Simulation summary

bare W(110), reaction C6H6N* + H2O → aniline + OH* at a full inhibitor layer of aniline (bound by aniline → C6H6N* + ½ H2; 2.7 per nm²), 1.48 nm² cell, gas at 10 Pa / transition-state theory on r2SCAN+rVV10 (remark: this method missed its lab check on layers' densities and losses; the loss may only thin the layer) / lg(r_net / s⁻¹) per site, competing pathways excluded, T = 150 °C: -13.6 / lg(r_net / s⁻¹) per site, competing pathways excluded, T = 250 °C: -9.6 / lg(r_net / s⁻¹) per site, competing pathways excluded, T = 350 °C: -6.9 / lg(r_net / s⁻¹) per site, competing pathways excluded, T = 450 °C: -5.0
pristine TiN(100), reaction [C3H4F3S]* + MoCl5 → Cl* + [C3H4F3S]MoCl4 at a full inhibitor layer of CF3C2H4SH (bound by CF3C2H4SH → C3H4SF3* + ½ H2; 5.6 per nm²), less one molecule per cell,, at a gas pressure of 10 Pa, in a 1.78 nm² simulation cell / transition-state theory on optB88-vdW//r2SCAN+rVV10 (remark: not checked against measurements; from a constrained structure, not a true saddle; in the adsorbed product the ligand only bridges to the surface; other bonds change too; the top may be a constrained point on the way into the layer; with estimated vibrations) / log kb (base 10, backward reaction, s⁻¹) at 400 °C: -2.8
a-HfO2 with a surface OH coverage of 6.7 per nm², reaction Mo(cht)(CO)3 → Mo(cht)(CO)2* + CO (Mo(cht)(CO)3 = tricarbonyl(cycloheptatriene)molybdenum), at a gas pressure of 10 Pa, in a 1.19 nm² simulation cell / transition-state theory on HSE06-D3(BJ)//r2SCAN+rVV10 (remark: r2SCAN+rVV10 missed its lab check on sticking probabilities; one patch of a glass that a learned potential made; the saddle may be that of another motion) / lg(r_net / s⁻¹) per site, competing pathways excluded, T = 150 °C: -6.8 / lg(r_net / s⁻¹) per site, competing pathways excluded, T = 250 °C: -5.0 / lg(r_net / s⁻¹) per site, competing pathways excluded, T = 350 °C: -4.6 / lg(r_net / s⁻¹) per site, competing pathways excluded, T = 450 °C: -4.3
bare Cu(111), reaction RuO4 → RuO3* + O* at a full inhibitor layer of butyltrihydroxysilane (bound by Si(nBu)(OH)3 → SiC4H11O3* + ½ H2; 5.4 per nm²), 1.48 nm² cell, gas at 10 Pa / transition-state theory on rev-vdW-DF2//r2SCAN+rVV10 (remark: not checked against measurements; a higher saddle may lie on the way; from a constrained structure, not a true saddle; the inhibitors move aside, over an unknown barrier; the reference layer relaxed to a lower form; with estimated vibrations) / log10 of the first-order rate constant for reaction of the adsorbed species, in s⁻¹, at 250 °C: -17.0
bare Ru(0001), reaction C3H8N* + H2O → NMe3 + OH* at a full inhibitor layer of trimethylamine (bound by NMe3 → C3H8N* + ½ H2; 3.2 per nm²), 1.57 nm² cell, gas at 10 Pa / transition-state theory on r2SCAN+rVV10 (remark: this method missed its lab check on layers' densities and losses) / log kb (base 10, backward reaction, s⁻¹) at 250 °C: 5.6 / Arrhenius activation energy for desorption of the gaseous product at 250 °C: 0.87 eV / log10 of the pre-exponential factor for product desorption in s⁻¹ at 250 °C: 17.4 / log10 k_des (k_des in s⁻¹) for the gaseous product at 250 °C: 9.0 / decadic logarithm of the reaction probability per incident molecule at 250 °C: -7.0
a-SiO2 with a surface OH coverage of 4.1 per nm², reaction C8H18O3P* + H2 → OctPO3H2 + H* at a full inhibitor layer of octylphosphonic acid (bound by OctPO3H2 + OH* → PC8H18O3* + H2O; 4.1 per nm²), at a gas pressure of 10 Pa, in a 1.45 nm² simulation cell / transition-state theory on r2SCAN+rVV10 (remark: this method missed its lab check on layers' densities and losses; one patch of a glass that a learned potential made; the reference surface relaxed to a lower form; the slab has a lower form) / Arrhenius activation energy of the surface reaction starting from the adsorbed state at 250 °C: 1.63 eV / log₁₀ of the Arrhenius prefactor for the surface reaction starting from the adsorbed state, in s⁻¹, at 250 °C: 11.4 / log10 of the first-order rate constant for reaction of the adsorbed species, in s⁻¹, at 250 °C: -4.3 / log kb (base 10, backward reaction, s⁻¹) at 250 °C: 7.1 / Arrhenius activation energy for desorption of the gaseous product at 250 °C: 1.30 eV / log10 of the pre-exponential factor for product desorption in s⁻¹ at 250 °C: 21.5
NH2/NH3-terminated AlN(0001), with NH2 on 3/4 and NH3 on 1/4 of the topmost Al atoms, reaction N-H* + MoOCl4 → N-MoOCl3* + HCl, in-plane cell area 1.00 nm² / r2SCAN+rVV10 (remark: not checked against measurements; the polar slab has an unscreened field) / ΔE, separated reactants → separated products, annealed surface: -0.97 eV